DFT results

Formula, Symmetry, System, Theory, Lowest zone-centre optic mode frequency (negative when imaginary) [1/cm]
B3 aluminum monophosphide, -, under biaxial strain of +1.5% in the (001) plane, GFN1-xTB (tight binding), 358.2
Ta5Nb5Si6, "I-4, No. 82", -, MACE-MPA-0 (machine-learned potential), 104.9